Simulation summary

Ta4GeC2 (space group Cmcm) by r²SCAN → lightness (L*) 79, redness (a*) -1, CIE b* 5, CIELAB chroma C* 5
La2 P4 Pd1 Pt3 (space group P-4m2) by r²SCAN → g(EF) 0.26 per eV per atom
At1 H1 Sr1 (space group P4/nmm) by r2SCAN+rVV10 → valence-band hole effective mass within the ab plane 1.4 mₑ, effective hole mass along the crystallographic c axis 0.29 mₑ
Co3 Ni2 Pt2 (space group C2/m) by r²SCAN → bulk resistivity times mean free path along the axis where the product is largest 10.3 ×10⁻¹⁶ Ω m², transport spin polarization 48 %